DFT results

With PBEsol+DMFT, we obtain for cubic AlCoHfRu [F-43m, No. 216] (on the lattice of HfRuIrAl) a maximum long-time d-shell magnetic moment in the paramagnetic phase of 0.000 μB, a maximum instantaneous local moment of a d shell of 1.428 μB and an effective mass enhancement of 1.299.